First-principles data

Compound & Symmetry & Theory & Mean distance from Br to its 3 nearest neighbours [Å] & Mean distance from I to its 3 nearest neighbours [Å] \\
\hline
CuGaIBr3 & Cm & PBE+D3(BJ) & 2.641 & 2.761 \\